Simulation summary

DFT (PBEsol) run on (Li, Ta)-codoped w-GaN with Li on 16.7% and Ta on 16.7% of cation sites, stress-free, Ga32Li8Ta8N48 SQS supercell, one configuration, monodomain (remark: not checked against measurements; the gap is narrow, which makes responses unsure) finished: C11 = 233 GPa, C12 = 106 GPa, C13 = 81 GPa, C33 = 174 GPa, C44 = 67 GPa
r²SCAN+rVV10 run on Pca2₁ HfO2 with Sc on 6.25% and V on 6.25% of the cation sites, 0 GPa, Hf28Sc2V2O64 quasirandom supercell, single configuration, single domain, 1-axis on the long axis, 3-axis on the polarization vector as defined from cubic fluorite (remark: not checked against measurements) finished: C11 = 244 GPa, C22 = 363 GPa, C33 = 371 GPa, C23 = 107 GPa, C13 = 59 GPa, C12 = 80 GPa